Crystal  Symmetry  System  Theory  Volume [Å³ per atom]
CrPd2Ag  No. 123  P = 4 GPa  PET-OMat-S (machine-learned potential)  15.2